Relaxed structures from a DFT study of Rh(acac)(cod) adsorbed on Rh(111) precovered with 4.5 C2H5 per nm²

They can include metastable forms and reference structures, such as a clean host or a free molecule. Learned potentials proposed many of the starting structures, and made any amorphous part.

A slab (C27H54O2Rh101), relaxed in rev-vdW-DF2 with the first 50 atoms held:
184
Lattice="13.4753 0 0 -6.7377 11.67 0 0 0 30" pbc="T T F"
Rh 0 1.556 6
Rh 2.695 1.556 6
Rh 5.39 1.556 6
Rh 8.085 1.556 6
Rh 10.78 1.556 6
Rh -1.347 3.89 6
Rh 1.348 3.89 6
Rh 4.043 3.89 6
Rh 6.738 3.89 6
Rh 9.433 3.89 6
Rh -2.695 6.224 6
Rh 0 6.224 6
Rh 2.695 6.224 6
Rh 5.39 6.224 6
Rh 8.085 6.224 6
Rh -4.043 8.558 6
Rh -1.347 8.558 6
Rh 1.348 8.558 6
Rh 4.043 8.558 6
Rh 6.738 8.558 6
Rh -5.39 10.892 6
Rh -2.695 10.892 6
Rh 0 10.892 6
Rh 2.695 10.892 6
Rh 5.39 10.892 6
Rh 1.348 0.778 8.2
Rh 4.043 0.778 8.2
Rh 6.738 0.778 8.2
Rh 9.433 0.778 8.2
Rh 12.128 0.778 8.2
Rh 0 3.112 8.2
Rh 2.695 3.112 8.2
Rh 5.39 3.112 8.2
Rh 8.085 3.112 8.2
Rh 10.78 3.112 8.2
Rh -1.347 5.446 8.2
Rh 1.348 5.446 8.2
Rh 4.043 5.446 8.2
Rh 6.738 5.446 8.2
Rh 9.433 5.446 8.2
Rh -2.695 7.78 8.2
Rh 0 7.78 8.2
Rh 2.695 7.78 8.2
Rh 5.39 7.78 8.2
Rh 8.085 7.78 8.2
Rh -4.043 10.114 8.2
Rh -1.347 10.114 8.2
Rh 1.348 10.114 8.2
Rh 4.043 10.114 8.2
Rh 6.738 10.114 8.2
Rh -1.353 11.667 10.349
Rh 0.008 0.004 10.363
Rh 8.084 0.009 10.371
Rh 10.785 0.007 10.354
Rh -1.344 2.342 10.377
Rh 1.361 2.326 10.37
Rh 4.037 2.327 10.38
Rh 6.747 2.331 10.37
Rh 9.425 2.333 10.371
Rh -2.687 4.658 10.371
Rh -0.005 4.66 10.372
Rh 2.693 4.67 10.369
Rh 5.391 4.661 10.359
Rh 8.09 4.676 10.368
Rh -1.349 7.006 10.369
Rh 1.354 6.991 10.36
Rh 4.039 6.993 10.371
Rh 6.747 6.998 10.376
Rh 9.428 7.002 10.38
Rh -5.384 9.348 10.37
Rh -2.687 9.33 10.368
Rh -0.007 9.328 10.366
Rh 2.692 9.336 10.352
Rh 5.394 9.329 10.356
Rh -4.048 11.669 10.389
Rh 5.398 1.55 12.517
Rh 0.001 1.551 12.526
Rh 10.777 1.553 12.52
Rh 1.351 3.882 12.514
Rh 4.046 3.893 12.519
Rh 6.743 3.886 12.521
Rh 9.424 3.877 12.519
Rh -2.703 6.207 12.51
Rh 0.008 6.216 12.503
Rh 5.39 6.217 12.526
Rh -4.03 8.548 12.52
Rh 6.73 8.545 12.518
Rh 1.366 8.563 12.502
Rh 4.045 8.562 12.528
Rh -2.675 10.889 12.511
Rh -0.001 10.876 12.512
Rh 2.705 10.889 12.514
Rh 5.386 10.891 12.518
Rh 8.07 1.533 12.696
Rh 2.705 1.562 12.687
Rh -1.352 3.89 12.688
Rh 2.7 6.221 12.677
Rh 8.081 6.209 12.692
Rh -1.315 8.538 12.684
Rh -5.405 10.869 12.65
H -4.014 8.734 14.619
C -1.056 8.144 14.734
C -5.454 10.387 14.688
C 7.978 1.213 14.77
C 2.897 1.729 14.773
C -1.411 4.239 14.759
C 2.561 6.245 14.768
C 8.179 6.285 14.785
H -0.472 7.208 14.829
H 8.308 0.172 14.935
H -1.981 5.173 14.918
H 7.14 9.748 14.885
H 5.831 0.85 14.981
H 3.814 2.312 14.961
H -0.365 4.433 15.046
H 1.62 5.728 15.021
H 9.24 6.476 15.026
H 2.447 7.308 15.039
H 4.171 9.011 14.966
H -3.29 10.319 15.035
H 5.248 11.048 15.029
H 3.078 0.701 15.121
H 7.6 7.182 15.065
H -2.074 7.93 15.102
H 0.764 1.829 15.246
H 8.755 1.881 15.171
H 1.571 3.41 15.159
H 3.856 4.545 15.223
H 6.644 4.794 15.212
H 4.693 6.115 15.2
H 0.644 9.433 15.204
C -4.197 9.702 15.157
H -5.62 11.352 15.19
H 8.31 4.176 15.316
C 6.634 1.466 15.43
H 11.957 2.138 15.356
H 6.328 2.52 15.357
H 10.394 2.98 15.352
H -0.939 10.211 15.443
C 1.706 2.359 15.467
C 7.674 5.054 15.511
C 3.747 5.615 15.472
C -0.396 9.257 15.532
C 11.466 3.101 15.566
H 3.76 11.549 15.821
C 4.64 10.887 15.944
C 4.208 9.41 16.003
H -4.263 9.404 16.218
H 5.745 7.822 16.259
H 3.181 9.313 16.395
H 6.671 1.202 16.507
H 1.838 2.352 16.568
H 7.66 5.23 16.605
H 3.642 5.694 16.573
H -0.365 8.993 16.609
H 11.569 3.297 16.652
C 5.161 8.556 16.826
H 12.923 0.443 16.959
C 5.463 11.308 17.141
H -3.525 6.507 17.394
H 3.68 0.625 17.753
Rh 6.566 9.688 17.924
O 7.856 8.096 18.064
H 3.008 10.62 18.065
C 5.001 8.309 18.206
O -5.402 11.018 18.338
C -3.641 6.875 18.428
C -4.384 8.187 18.398
C 5.073 11.084 18.479
H 5.461 7.395 18.602
C -4.189 10.688 18.587
C 3.499 0.178 18.746
C -3.685 9.376 18.668
H -2.647 6.966 18.881
H 2.955 8.382 18.919
H -2.627 9.275 18.91
C 3.753 10.424 18.853
H 9.243 6.125 18.972
C 3.918 8.907 19.077
H 12.265 0.051 19.247
H -2.275 11.545 19.172
H 3.039 0.955 19.373
H 3.357 10.888 19.768
H 4.197 8.726 20.127

A slab (C27H54O2Rh101), relaxed in rev-vdW-DF2 with the first 50 atoms held:
184
Lattice="13.4753 0 0 -6.7377 11.67 0 0 0 30" pbc="T T F"
Rh 0 1.556 6
Rh 2.695 1.556 6
Rh 5.39 1.556 6
Rh 8.085 1.556 6
Rh 10.78 1.556 6
Rh -1.347 3.89 6
Rh 1.348 3.89 6
Rh 4.043 3.89 6
Rh 6.738 3.89 6
Rh 9.433 3.89 6
Rh -2.695 6.224 6
Rh 0 6.224 6
Rh 2.695 6.224 6
Rh 5.39 6.224 6
Rh 8.085 6.224 6
Rh -4.043 8.558 6
Rh -1.347 8.558 6
Rh 1.348 8.558 6
Rh 4.043 8.558 6
Rh 6.738 8.558 6
Rh -5.39 10.892 6
Rh -2.695 10.892 6
Rh 0 10.892 6
Rh 2.695 10.892 6
Rh 5.39 10.892 6
Rh 1.348 0.778 8.2
Rh 4.043 0.778 8.2
Rh 6.738 0.778 8.2
Rh 9.433 0.778 8.2
Rh 12.128 0.778 8.2
Rh 0 3.112 8.2
Rh 2.695 3.112 8.2
Rh 5.39 3.112 8.2
Rh 8.085 3.112 8.2
Rh 10.78 3.112 8.2
Rh -1.347 5.446 8.2
Rh 1.348 5.446 8.2
Rh 4.043 5.446 8.2
Rh 6.738 5.446 8.2
Rh 9.433 5.446 8.2
Rh -2.695 7.78 8.2
Rh 0 7.78 8.2
Rh 2.695 7.78 8.2
Rh 5.39 7.78 8.2
Rh 8.085 7.78 8.2
Rh -4.043 10.114 8.2
Rh -1.347 10.114 8.2
Rh 1.348 10.114 8.2
Rh 4.043 10.114 8.2
Rh 6.738 10.114 8.2
Rh -1.353 11.668 10.349
Rh 0.008 0.005 10.363
Rh 8.084 0.01 10.371
Rh 10.785 0.008 10.353
Rh -1.344 2.342 10.377
Rh 1.361 2.326 10.37
Rh 4.038 2.328 10.38
Rh 6.747 2.331 10.37
Rh 9.425 2.333 10.371
Rh -2.687 4.659 10.371
Rh -0.004 4.661 10.371
Rh 2.693 4.671 10.369
Rh 5.391 4.661 10.359
Rh 8.089 4.676 10.368
Rh -1.349 7.006 10.369
Rh 1.354 6.991 10.36
Rh 4.039 6.994 10.371
Rh 6.747 6.998 10.376
Rh 9.428 7.003 10.381
Rh -5.384 9.348 10.369
Rh -2.687 9.331 10.368
Rh -0.006 9.328 10.366
Rh 2.692 9.337 10.352
Rh 5.394 9.329 10.357
Rh -4.048 11.669 10.389
Rh 0.001 1.552 12.526
Rh 5.398 1.551 12.517
Rh 10.777 1.554 12.52
Rh 1.351 3.884 12.515
Rh 4.046 3.894 12.519
Rh 6.743 3.887 12.521
Rh 9.424 3.877 12.519
Rh -2.703 6.207 12.51
Rh 0.009 6.217 12.502
Rh 5.39 6.218 12.525
Rh -4.029 8.548 12.52
Rh 6.73 8.546 12.518
Rh 1.367 8.564 12.502
Rh 4.045 8.563 12.527
Rh -2.674 10.89 12.511
Rh 0 10.877 12.512
Rh 2.706 10.89 12.513
Rh 5.387 10.892 12.518
Rh -5.403 10.869 12.65
Rh 8.071 1.533 12.697
Rh 2.706 1.563 12.686
Rh -1.351 3.892 12.687
Rh 2.701 6.222 12.678
Rh 8.081 6.21 12.693
Rh -1.315 8.539 12.683
H -4.008 8.73 14.611
C -1.051 8.144 14.733
C -5.448 10.385 14.686
C 7.98 1.214 14.771
C 2.898 1.734 14.771
C -1.412 4.256 14.755
C 2.571 6.258 14.769
C 8.164 6.29 14.787
H -0.458 7.213 14.826
H 8.314 0.174 14.936
H -1.977 5.195 14.908
H 7.145 9.748 14.885
H 5.835 0.844 14.981
H 3.815 2.316 14.96
H -0.366 4.446 15.043
H 1.633 5.737 15.028
H 9.222 6.488 15.034
H 2.452 7.322 15.036
H 4.166 9.037 14.987
H -3.285 10.313 15.034
H 5.269 11.059 14.995
H 3.076 0.706 15.122
H 7.578 7.184 15.062
H -2.066 7.919 15.101
H 0.764 1.839 15.238
H 8.756 1.884 15.172
H 1.574 3.418 15.153
H 3.876 4.568 15.232
H 6.637 4.789 15.205
H 4.705 6.142 15.194
H 0.637 9.448 15.203
C -4.192 9.696 15.153
H -5.609 11.35 15.188
H 10.385 3.008 15.347
H 8.306 4.183 15.324
C 6.636 1.463 15.43
H 11.945 2.161 15.364
H 6.327 2.516 15.357
H -0.953 10.209 15.448
C 1.706 2.367 15.462
C 7.662 5.056 15.512
C 3.763 5.639 15.473
C -0.4 9.26 15.533
C 11.457 3.127 15.566
H 3.793 11.6 15.783
C 4.663 10.929 15.918
C 4.213 9.459 16.015
H -4.258 9.394 16.213
H 5.729 7.856 16.302
H 3.186 9.386 16.412
H 6.673 1.199 16.508
H 1.835 2.36 16.564
H 7.639 5.235 16.606
H 3.662 5.725 16.574
H -0.364 8.993 16.609
H -1.92 3.329 16.652
H 12.97 0.488 16.891
C 5.158 8.614 16.853
C 5.5 11.368 17.098
H -3.523 6.538 17.431
H 3.708 0.664 17.716
Rh 6.585 9.754 17.918
O 7.853 8.147 18.086
H 3.041 10.743 18.053
C 5.002 8.405 18.24
O -5.364 11.07 18.306
C -4.385 8.228 18.415
C 5.115 11.185 18.444
C -3.659 6.907 18.463
C -4.156 10.728 18.562
C 3.545 0.21 18.709
H 5.451 7.496 18.658
C -3.669 9.412 18.664
C 3.787 10.554 18.841
H -2.674 6.987 18.938
H -2.612 9.3 18.907
H 9.204 6.164 18.992
H 2.96 8.526 18.957
C 3.93 9.04 19.099
H -2.222 11.567 19.112
H 12.321 0.165 19.192
H 3.105 0.985 19.351
H 3.405 11.045 19.748
H 4.211 8.879 20.152

A slab (C27H54O2Rh101), relaxed in rev-vdW-DF2 with the first 50 atoms held:
184
Lattice="13.4753 0 0 -6.7377 11.67 0 0 0 30" pbc="T T F"
Rh 0 1.556 6
Rh 2.695 1.556 6
Rh 5.39 1.556 6
Rh 8.085 1.556 6
Rh 10.78 1.556 6
Rh -1.347 3.89 6
Rh 1.348 3.89 6
Rh 4.043 3.89 6
Rh 6.738 3.89 6
Rh 9.433 3.89 6
Rh -2.695 6.224 6
Rh 0 6.224 6
Rh 2.695 6.224 6
Rh 5.39 6.224 6
Rh 8.085 6.224 6
Rh -4.043 8.558 6
Rh -1.347 8.558 6
Rh 1.348 8.558 6
Rh 4.043 8.558 6
Rh 6.738 8.558 6
Rh -5.39 10.892 6
Rh -2.695 10.892 6
Rh 0 10.892 6
Rh 2.695 10.892 6
Rh 5.39 10.892 6
Rh 1.348 0.778 8.2
Rh 4.043 0.778 8.2
Rh 6.738 0.778 8.2
Rh 9.433 0.778 8.2
Rh 12.128 0.778 8.2
Rh 0 3.112 8.2
Rh 2.695 3.112 8.2
Rh 5.39 3.112 8.2
Rh 8.085 3.112 8.2
Rh 10.78 3.112 8.2
Rh -1.347 5.446 8.2
Rh 1.348 5.446 8.2
Rh 4.043 5.446 8.2
Rh 6.738 5.446 8.2
Rh 9.433 5.446 8.2
Rh -2.695 7.78 8.2
Rh 0 7.78 8.2
Rh 2.695 7.78 8.2
Rh 5.39 7.78 8.2
Rh 8.085 7.78 8.2
Rh -4.043 10.114 8.2
Rh -1.347 10.114 8.2
Rh 1.348 10.114 8.2
Rh 4.043 10.114 8.2
Rh 6.738 10.114 8.2
Rh -2.689 4.661 10.347
Rh 0.006 9.333 10.348
Rh -0.001 0.005 10.373
Rh 10.788 0.009 10.369
Rh -1.339 2.328 10.388
Rh 1.336 2.328 10.377
Rh 4.038 2.34 10.367
Rh 6.74 2.332 10.356
Rh 9.447 2.333 10.376
Rh 0.005 4.67 10.372
Rh 2.702 4.662 10.374
Rh 5.381 4.666 10.37
Rh 8.082 4.674 10.37
Rh -1.341 6.994 10.37
Rh 1.348 6.992 10.37
Rh 4.046 7.01 10.375
Rh 6.743 6.994 10.368
Rh 9.43 7.002 10.373
Rh -2.693 9.34 10.374
Rh 2.71 9.33 10.37
Rh 5.383 9.332 10.377
Rh 8.079 9.335 10.353
Rh -4.034 11.667 10.362
Rh -1.358 11.668 10.364
Rh 1.352 11.666 10.354
Rh 5.393 1.544 12.513
Rh 8.082 1.544 12.519
Rh 2.709 1.555 12.507
Rh -1.337 3.895 12.516
Rh 1.359 3.899 12.524
Rh 6.73 3.878 12.52
Rh 9.428 3.874 12.512
Rh -2.671 6.232 12.51
Rh 2.71 6.22 12.516
Rh 5.408 6.218 12.525
Rh 6.742 8.541 12.523
Rh -4.047 8.564 12.527
Rh -1.339 8.565 12.515
Rh 1.353 8.564 12.509
Rh -5.395 10.879 12.505
Rh -0.003 10.889 12.509
Rh 2.691 10.895 12.52
Rh 5.393 10.888 12.529
Rh 0.031 1.556 12.684
Rh 10.778 1.558 12.661
Rh 4.059 3.884 12.694
Rh 0.008 6.249 12.681
Rh 8.115 6.207 12.668
Rh 4.045 8.558 12.69
Rh -2.711 10.882 12.682
C 8.863 5.757 14.581
C 0.511 1.547 14.733
C 10.55 1.727 14.739
H 9.065 4.663 14.672
H 9.847 6.265 14.704
H 1.475 1.017 14.847
C 4.217 3.656 14.773
C -0.045 6.365 14.769
C 3.767 8.532 14.771
C -2.814 10.843 14.773
H 9.624 2.295 14.933
H 1.312 3.578 14.872
H 7.662 0.98 15.034
H 3.541 2.824 15.038
H 5.251 3.322 14.953
H -0.881 5.702 15.047
H 3.222 7.599 14.988
H -1.132 8.248 15.014
H -3.772 8.891 15.027
H 3.093 9.373 14.995
H 3.778 0.223 15.082
H 11.396 2.344 15.076
H 0.892 5.894 15.108
H 0.641 8.41 15.123
H -1.8 10.536 15.071
H 2.895 11.463 15.123
H -0.27 0.915 15.182
H -4.894 10.269 15.164
H 4.672 11.45 15.225
H 5.941 1.234 15.278
H 4.604 5.724 15.332
H 5.642 9.514 15.325
C 10.513 0.385 15.437
C 0.583 2.914 15.385
H -0.386 3.434 15.389
H 2.89 5.265 15.433
C -0.209 7.747 15.369
H 5.696 7.744 15.387
C -3.864 9.937 15.388
H 6.911 5.73 15.543
C 3.918 4.901 15.586
C 5.053 8.615 15.57
C 7.901 6.193 15.674
H 7.773 7.285 15.681
C 6.902 1.138 15.825
H 7.718 3.186 15.904
H 0.423 10.684 16.164
H 0.924 2.836 16.438
H 10.436 0.515 16.534
C 7.247 2.424 16.539
H -0.277 7.698 16.475
H -3.759 9.903 16.492
H -2.571 5.725 16.616
H 4.039 4.691 16.668
H 8.285 5.876 16.661
H 4.832 8.647 16.656
C 0.142 11.575 16.749
H -0.881 11.386 17.117
H 4.959 1.537 17.692
C 6.66 2.862 17.744
O 9.497 3.822 17.722
C -2.308 5.477 17.655
H -1.231 5.624 17.801
C 7.831 0.058 17.925
H 1.967 11.066 17.918
H 6.729 3.933 17.972
C 10.731 4.069 17.97
Rh 8.584 2.03 18.113
H -2.858 6.178 18.302
C 5.542 2.099 18.44
C -1.804 3.167 18.497
H -0.782 3.533 18.593
H 12.785 0.223 18.691
O 10.291 1.261 18.944
C 11.428 1.855 18.933
H 4.84 2.812 18.899
C 7.461 0.603 19.174
C 12.58 1.017 19.428
C 6.095 1.152 19.524
H 0.019 1.604 19.575
H 5.382 0.329 19.725
H 8.072 0.31 20.036
H 12.301 0.521 20.368
H 6.194 1.709 20.469

A slab (C27H54O2Rh101), relaxed in rev-vdW-DF2 with the first 50 atoms held:
184
Lattice="13.4753 0 0 -6.7377 11.67 0 0 0 30" pbc="T T F"
Rh 0 1.556 6
Rh 2.695 1.556 6
Rh 5.39 1.556 6
Rh 8.085 1.556 6
Rh 10.78 1.556 6
Rh -1.347 3.89 6
Rh 1.348 3.89 6
Rh 4.043 3.89 6
Rh 6.738 3.89 6
Rh 9.433 3.89 6
Rh -2.695 6.224 6
Rh 0 6.224 6
Rh 2.695 6.224 6
Rh 5.39 6.224 6
Rh 8.085 6.224 6
Rh -4.043 8.558 6
Rh -1.347 8.558 6
Rh 1.348 8.558 6
Rh 4.043 8.558 6
Rh 6.738 8.558 6
Rh -5.39 10.892 6
Rh -2.695 10.892 6
Rh 0 10.892 6
Rh 2.695 10.892 6
Rh 5.39 10.892 6
Rh 1.348 0.778 8.2
Rh 4.043 0.778 8.2
Rh 6.738 0.778 8.2
Rh 9.433 0.778 8.2
Rh 12.128 0.778 8.2
Rh 0 3.112 8.2
Rh 2.695 3.112 8.2
Rh 5.39 3.112 8.2
Rh 8.085 3.112 8.2
Rh 10.78 3.112 8.2
Rh -1.347 5.446 8.2
Rh 1.348 5.446 8.2
Rh 4.043 5.446 8.2
Rh 6.738 5.446 8.2
Rh 9.433 5.446 8.2
Rh -2.695 7.78 8.2
Rh 0 7.78 8.2
Rh 2.695 7.78 8.2
Rh 5.39 7.78 8.2
Rh 8.085 7.78 8.2
Rh -4.043 10.114 8.2
Rh -1.347 10.114 8.2
Rh 1.348 10.114 8.2
Rh 4.043 10.114 8.2
Rh 6.738 10.114 8.2
Rh 1.349 7 10.348
Rh 5.385 0.008 10.369
Rh 10.785 0.007 10.366
Rh 1.347 2.341 10.375
Rh 4.048 2.324 10.367
Rh 6.735 2.332 10.376
Rh 9.437 2.331 10.372
Rh 12.122 2.326 10.369
Rh -2.692 4.673 10.355
Rh 0.004 4.662 10.376
Rh 2.689 4.66 10.368
Rh 5.386 4.667 10.354
Rh 8.087 4.671 10.373
Rh -1.35 7.01 10.372
Rh 4.046 7.007 10.37
Rh 6.751 7 10.365
Rh 9.426 7.005 10.37
Rh -5.39 9.347 10.372
Rh -2.688 9.333 10.371
Rh -0.007 9.336 10.371
Rh 2.704 9.331 10.373
Rh 5.383 9.331 10.371
Rh -6.729 11.665 10.366
Rh -4.051 11.665 10.372
Rh 1.35 11.664 10.358
Rh 0.011 1.553 12.514
Rh 2.701 1.551 12.52
Rh 8.095 1.553 12.525
Rh -1.344 3.891 12.525
Rh 4.046 3.88 12.514
Rh 6.736 3.889 12.524
Rh 9.436 3.896 12.518
Rh -2.698 6.23 12.52
Rh 0.002 6.224 12.517
Rh 2.697 6.223 12.516
Rh 5.389 6.221 12.509
Rh -4.039 8.551 12.52
Rh 1.355 8.56 12.52
Rh 6.738 8.553 12.511
Rh -2.693 10.893 12.515
Rh 0.002 10.897 12.514
Rh 2.702 10.895 12.522
Rh 5.39 10.894 12.509
Rh 5.409 1.549 12.694
Rh 10.79 1.569 12.679
Rh 1.358 3.897 12.674
Rh 8.074 6.214 12.687
Rh -1.323 8.554 12.682
Rh 4.049 8.559 12.681
Rh -5.388 10.882 12.685
C 5.448 1.537 14.788
C 10.989 1.682 14.763
H -1.738 3.743 14.829
C 1.287 3.935 14.765
C 7.999 6.226 14.78
C 4.083 8.471 14.771
C -1.169 8.619 14.767
C -5.547 10.789 14.772
H 1.011 8.562 14.942
H 11.936 1.168 15.006
H 0.357 4.471 15.017
H 3.339 7.702 15.036
H 5.081 8.085 15.046
H -1.296 9.68 15.037
H 6.982 10.26 14.983
H 1.072 0.167 15.097
H 4.575 0.931 15.083
H 7.614 1.59 15.101
H 5.255 2.582 15.079
H 1.156 2.881 15.062
H 7.117 4.247 15.084
H 2.602 5.631 15.145
H 5.939 5.585 15.143
H 9.027 5.963 15.085
H 0.22 6.974 15.148
H 7.812 7.275 15.066
H -2.054 8.062 15.112
H -4.22 9.083 15.093
H 2.849 10.248 15.109
H 10.152 1.081 15.153
H 9.992 3.58 15.188
H 3.427 4.056 15.206
H 0.174 11.626 15.182
C 10.975 3.088 15.312
C 0.111 8.055 15.35
H 4.595 10.522 15.322
H -3.434 10.662 15.308
C 6.724 1.017 15.426
C 2.481 4.575 15.445
C 6.973 5.297 15.405
C 3.789 9.785 15.467
C -4.378 10.114 15.461
H -2.276 5.767 16.262
H 2.544 1.776 16.436
H 11.232 3.104 16.399
H 6.673 1.099 16.531
H 2.354 4.553 16.545
H 7.046 5.309 16.512
H 0.148 8.191 16.45
H 3.672 9.625 16.556
H -4.548 10.039 16.555
H -0.088 5.332 17.094
C -2.16 6.081 17.313
H -2.083 7.185 17.29
H 9.198 5.632 17.448
C 2.446 1.582 17.517
H 2.806 0.565 17.714
C -0.878 5.472 17.84
C 1.01 1.771 17.941
H 3.084 2.311 18.034
H -6.056 11.338 17.98
C 0.207 0.635 18.144
O 0.64 2.992 18.078
C 10.071 5.649 18.117
H 9.61 3.479 18.343
H 5.481 10.12 18.362
H 3.908 10.981 18.475
C 12.346 0.611 18.576
Rh -1.234 3.569 18.679
O 11.608 1.631 18.823
C 10.24 4.277 18.755
C 4.946 10.952 18.834
H -3.636 6.391 18.897
C -0.486 5.485 19.195
H 0.58 5.341 19.407
H -1.871 6.998 19.862
H 4.911 10.777 19.921
C 10.739 4.074 20.06
C -1.3 6.159 20.29
H 10.452 3.14 20.557
C -2.243 5.161 20.99
H -0.619 6.602 21.032
H -3.095 5.69 21.459
H -1.698 4.67 21.812
